Simulation summary

At the HSE06 on r2SCAN geometries level, cubic BN (F-43m) with Ge on 6.25% of the B sites (5.3×10²¹ cm⁻³) (periodic array of neutral dopants, at the undoped r2SCAN lattice, no spin-orbit coupling) (remark: not checked against measurements) shows an electron Fermi energy (EF − Ec) with the donors replaced by host atoms and their electrons compensated by jellium of 1.209 eV.
According to HSE06 on r2SCAN geometries, substitutionally In-doped MgZnO2 (Pmc21, 12.5% of Zn sites, 2.6×10²¹ cm⁻³) (ordered alloy, periodic dopants in charge state q = 0, undoped lattice parameters from r2SCAN, w/o SOC) (remark: not checked against measurements) has an electron Fermi energy (EF − Ec) with the donors replaced by host atoms and their electrons compensated by jellium of 1.692 eV.
At the r2SCAN level, GaP (F-43m) with Se on 6.25% of the P sites (1.5×10²¹ cm⁻³) (periodic array of neutral dopants, at the undoped r2SCAN lattice, no spin-orbit coupling) (remark: not checked against measurements) shows a Fermi level relative to the conduction band minimum in the rigid-band model of the undoped host with the same number of electrons of 0.309 eV and a density of states at EF with the host bands unperturbed and EF shifted to give the same electron concentration of 9.7e+21 per eV per cm³.
According to LAK on r2SCAN geometries, wurtzite-phase CdS (P6_3mc) with an Ga concentration of 5.5×10²⁰ cm⁻³ (2.78% of the Cd sites) (neutral dopants in a periodic supercell, lattice constants fixed at the undoped r2SCAN+rVV10 values, without SOC) (remark: not checked against measurements) has an electron Fermi energy referenced to the conduction band edge of 0.870 eV.
At the LAK on r2SCAN geometries level, GaAlAs2 (space group P-4m2) in which S replaces 3.12% of the As atoms (6.8×10²⁰ cm⁻³) (ordered alloy, periodic dopants in charge state q = 0, undoped lattice parameters from r2SCAN, w/o SOC) (remark: not checked against measurements; the sampled k-points may miss some valleys) shows an electron Fermi energy referenced to the conduction band edge of 0.406 eV.
At the r2SCAN level, selenium-doped In2O3 (Ia-3) with [Se_In] = 1.9×10²¹ cm⁻³ (6.25% of that sublattice) (ordered neutral dopants, site CN = 6 (O neighbors), undoped-host lattice (r2SCAN), site sym. 1, w/o SOC) (remark: not checked against measurements; another form is close in energy, and other methods may prefer it) shows an electron Fermi energy referenced to the conduction band edge of 1.275 eV.
At the TASK on r2SCAN geometries level, Zn2SnO4 (P4122), with 12.5% of Sn replaced by Ta (1.5 × 10^21 cm^-3) (neutral dopants arranged periodically, fixed undoped r2SCAN cell, without spin-orbit interaction) (remark: not checked against measurements) shows an electron Fermi energy referenced to the conduction band edge of 1.176 eV.
At the r2SCAN level, cubic BN (F-43m) containing 1.3×10²¹ cm⁻³ substitutional Ge on B sites (1.56% site fraction) (neutral dopants arranged periodically, fixed undoped r2SCAN cell, without spin-orbit interaction) (remark: not checked against measurements) shows an electron Fermi energy referenced to the conduction band edge of 0.473 eV.